Calculated properties

crystal, functional, result
"P-doped a-Ti0.33Si0.67/Si contact (sample 2, dopant on Si site 2 in plane 1, with 4 Si neighbors)", r²SCAN, volume change on adding the dopant -0.423 Å³; energy remaining after the dopant is removed 0.00039 eV; magnitude of the irreversible volume change left after dopant removal 0.078 Å³
a (10-13) grain boundary in Ru with S in hole 1, PET-MAD (a learned potential), segregation energy per point defect -0.27 eV; excess volume per unit grain boundary area 0.461 Å